- MgZrNi$_{2}$Sb$_{2}$ in I$\bar{4}$2d: r²SCAN rms vibrational amplitude of magnesium along a single axis at T = 0 K 0.057 angstrom, rms vibrational amplitude of zirconium along a single axis at T = 0 K 0.034 angstrom, rms vibrational amplitude of nickel along a single axis at T = 0 K 0.041 angstrom, rms vibrational amplitude of antimony along a single axis at T = 0 K 0.033 angstrom
- Na$_{2}$PdSe$_{2}$ in Cmc2$_{1}$: r²SCAN rms vibrational amplitude of sodium along a single axis at T = 0 K 0.076 angstrom, rms vibrational amplitude of palladium along a single axis at T = 0 K 0.039 angstrom, rms vibrational amplitude of selenium along a single axis at T = 0 K 0.045 angstrom
- NiPtO$_{3}$ in R$\bar{3}$: r2SCAN+U rms vibrational amplitude of nickel along a single axis at T = 0 K 0.038 angstrom, rms vibrational amplitude of platinum along a single axis at T = 0 K 0.024 angstrom, rms vibrational amplitude of oxygen along a single axis at T = 0 K 0.050 angstrom
- Sr$_{4}$Mg$_{6}$F$_{19}$ in I23: r²SCAN rms vibrational amplitude of strontium along a single axis at T = 0 K 0.046 angstrom, rms vibrational amplitude of magnesium along a single axis at T = 0 K 0.051 angstrom, rms vibrational amplitude of fluorine along a single axis at T = 0 K 0.066 angstrom